Computed values

[HISS] nickel silicide Ni3Si (Pm-3m, no. 221), Mg substitutional on Si, substituted fraction x = 1/8: density of electronic states g(E) within roughly 0.4 eV on either side of the Fermi level = 0.508 states/eV per atom
[r²SCAN+SOC] Ba-Pd-Sn compound BaPdSn3 (I4mm, no. 107): density of electronic states g(E) within roughly 0.2 eV on either side of the Fermi level = 0.331 states/eV per atom
[SevenNet-l3i5 (machine-learned potential)] Ni2SnSe2S (C2/m, no. 12): Hill shear modulus = 15.34 GPa, VRH-averaged elastic modulus E = 41.31 GPa, highest Gamma-point phonon wavenumber of the calculated cell = 292.6 cm^-1, ΔE_mix vs. P-3m1 SnNi2Se3 and P-3m1 SnNi2S3 = 2.864 meV atom⁻¹, Poisson's ratio from the Hill-averaged bulk and shear moduli = 0.347, longitudinal sound velocity v_l (polycrystalline) = 3.293 km/s
[BEEF-vdW] CaCu2Zn2 (I4/mmm): density of electronic states g(E) within roughly 0.4 eV on either side of the Fermi level = 0.440 states/eV per atom
[MS-PBEl] Hf2TaAlC3 (R3m), neutral Hf vacancy (site 2 of 2), 28-atom cell, from the pure elements (remark: doubtful: it includes the strain energy of another functional's geometry): formation energy = 7.5 eV
[PET-MAD-S 1.6 (machine-learned potential)] Pb3SnS4 (P21/m), (010) surface, 6.2 Å film: specific surface energy = 0.5 J/m^2
[optPBE-vdW] Zr-Ru compound ZrRu (Cmcm, no. 63): density of electronic states g(E) within roughly 0.4 eV on either side of the Fermi level = 0.623 states/eV per atom
[MACE-MPA-0 (machine-learned potential)] neptunium osmium silicide NpOs2Si2 (I4/mmm, no. 139), Cu substitutional on Os, substituted fraction x = 1/10: ΔE_sub = 0.8 eV